Calculated properties

W2VCN2 (Amm2) by r2SCAN+rVV10 -> near-Fermi-level density of states (DOS, window half-width ≈ 0.2 eV) 0.330 states/eV per atom
AlCuNi (P3m1), (11-20) slab, film 6.6 angstroms in thickness by PBE -> near-Fermi-level density of states (DOS, window half-width ≈ 0.2 eV) 0.774 states/eV per atom
AgZn2Sr (P4/mmm), (110) slab, film 7.3 angstroms in thickness by PBE+D3 -> near-Fermi-level density of states (DOS, window half-width ≈ 0.2 eV) 0.571 states/eV per atom
Fe2S3 (R-3c), (0001) slab, film 4.6 angstroms in thickness by r2SCAN+rVV10 (remark: doubtful) -> near-Fermi-level density of states (DOS, window half-width ≈ 0.2 eV) 1.156 states/eV per atom
Ti2ZrN3 (P-3m1) by PBEsol -> near-Fermi-level density of states (DOS, window half-width ≈ 0.2 eV) 0.357 states/eV per atom
Ti2CN (R-3m) by PBE -> near-Fermi-level density of states (DOS, window half-width ≈ 0.2 eV) 0.336 states/eV per atom, mean carrier speed at the Fermi energy 5.920 10⁵ m/s
fluorite-type CoSi2, (111) slab, film 15.4 angstroms in thickness by PBE -> near-Fermi-level density of states (DOS, window half-width ≈ 0.2 eV) 0.459 states/eV per atom
FeCo (Cmmm), (100) slab, film 4.2 angstroms in thickness by PBEsol -> near-Fermi-level density of states (DOS, window half-width ≈ 0.2 eV) 1.392 states/eV per atom, DOS spin polarization near E_F -78.52 %, maximum local spin moment 2.932 μB
CrB-type VB (Cmcm), (001) surface, 5.9 Å film by PW91 -> near-Fermi-level density of states (DOS, window half-width ≈ 0.2 eV) 0.506 states/eV per atom
CuCo (P-6m2), (11-20) slab, film 3.7 angstroms in thickness by PBE -> near-Fermi-level density of states (DOS, window half-width ≈ 0.2 eV) 1.024 states/eV per atom, DOS spin polarization near E_F -61.33 %, maximum local spin moment 1.947 μB
NaSn2 (Fmmm), (100) surface, 9.3 Å film by PBEsol (remark: doubtful) -> near-Fermi-level density of states (DOS, window half-width ≈ 0.2 eV) 0.470 states/eV per atom
PdNi, (110) thin film, ≈8-Å-thick layer, film plane {100} in the underlying cubic frame by PBEsol -> near-Fermi-level density of states (DOS, window half-width ≈ 0.2 eV) 1.668 states/eV per atom, DOS spin polarization near E_F -73.10 %, maximum local spin moment 0.880 μB